DFT results

Crystal	Case	Theory	Remark	Em (hop into adjacent Ru vacancy) [eV]
Zn on Ru's site in amorphous Ru72B28	mean over sites	PBEsol on r2SCAN geometries	not checked against measurements; a learned potential made the glass; other atoms move most in some hops; some hops end in hardly any well; sites were chosen for an easy hop of the host's atom	0.47